SevenNet-l3i5 (machine-learned potential) run on Pd₅Fe (P4/mmm) finished: K_0 = 166 GPa
r2SCAN run on Ti₃LuN₄ (P6₃/mmc) (remark: without LO-TO splitting) finished: highest optical phonon frequency at Γ = 621 cm⁻¹
r2SCAN run on AlGaBP₃ (Cm) finished: a-axis length = 12.10 Å, cell length b = 3.607 Å, length of lattice vector c = 5.231 Å, density = 3.231 g/cm³, average nearest-neighbor distance = 2.116 Å, conventional unit-cell parameter β = 115.5 deg
MACE-MPA-0 (machine-learned potential) run on Ta4MoRuC2N4 (Cm), +1.5% biaxial strain in the (001) plane, other dimensions held (remark: doubtful: it relaxed to a cell whose proportions differ from the given one's by over 8%) finished: strain-induced change in total energy = 6.013 meV/atom, average in-plane normal stress (+ tensile, − compressive) = 5.504 GPa
BEEF-vdW run on Hg₄CdZnSe₂Te₄ (C2) finished: calculated minimum direct energy gap = 1.279 eV
SG4 run on Cu2HgGeSe2Te2 (Amm2) (remark: doubtful: it includes the strain energy of another functional's geometry) finished: energy per atom referenced to the Fmm2 atomic arrangement = 1.591 meV/atom
r2SCAN+rVV10 run on PtTe2 (P63mc) finished: a-axis length = 4.000 Å, length of lattice vector c = 11.49 Å, density = 9.394 g/cm³, average nearest-neighbor distance = 2.694 Å; vs observed: PtTe2 (CdI2 type, P-3m1): density = 9.8 g/cm³ (single crystal, slightly Pt-deficient, trace S, hydrostatic weighing)
PBEsol run on Sc₂BiLaO₆ (Pmn2₁), lattice fixed to that of LaBiIn₂O₆ (remark: doubtful) finished: directionally averaged hole effective mass (harmonic mean) = 1.680 m_e
HSE06 run on VSn₂Al₃Ca₃O₁₄ (P321) finished: density = 4.139 g/cm³, average nearest-neighbor distance = 1.890 Å, a-axis length = 8.173 Å, length of lattice vector c = 4.948 Å, average distance from the V site to its 6 nearest neighbors = 1.888 Å
r2SCAN run on Pb₅S₂SeTe₂ (I4mm) (remark: doubtful: two programs disagree under PBEsol) finished: effective mass of electrons = 0.62 m_e
HSE06 run on SnCoCuSe₄ (Imma), (001)-plane biaxial strain: +3% finished: calculated minimum direct energy gap = 0.872 eV, strain-induced change in total energy = 12.45 meV/atom, average in-plane normal stress (+ tensile, − compressive) = 3.039 GPa
HSEsol run on RhTi (P4/mmm), under biaxial strain of +2% in the (001) plane, other dimensions fixed finished: electronic density of states near the Fermi level (within about 0.2 eV) = 0.793 states/eV per atom, mean Fermi speed = 5.323 10⁵ m/s